When one impact of a neutral 50 eV Ar atom on H-terminated Si(111) with 7.8 H per nm² replaced by F (at normal incidence onto a 0 K slab, aimed 0.1 Å from the highest Si, flight line 0.10 Å from F (1.6 Å above the top) and 0.10 Å from Si (at the top), depth below the top host atom, heights above it negative) is calculated with r²SCAN molecular dynamics (remark: one trajectory, not a mean), the kinetic energy of the substrate at t = 44.5 fs is 39.37 eV, the kinetic energy of the substrate at t = 69.6 fs is 22.95 eV, the kinetic energy of the substrate at t = 99.3 fs is 11.65 eV, the kinetic energy of the substrate at t = 136.9 fs is 8.87 eV, the kinetic energy of the substrate at t = 206.4 fs is 6.57 eV and the kinetic energy of the substrate at t = 241 fs is 7.26 eV.